Task: estimate the rev-vdW-DF2 result for adsorbed N2 on Rh(111) with preadsorbed NH at 7.9 per nm² (1.01 nm² surface supercell).
Answer: nearest-neighbour N_ads–Rh_surf distance 1.90 Å and N–N bond length in the adsorbate 1.13 Å